Simulation summary

clean (2×2)-reconstructed InAs(111)B surface, reaction InCH3(g) → InCH3* (adsorption of a growth species), periodic surface cell, 1.92 nm² by r2SCAN+rVV10 (remark: not checked against measurements; includes a rearrangement of the surface) -> Ead (< 0 for a bound adsorbate) -1.70 eV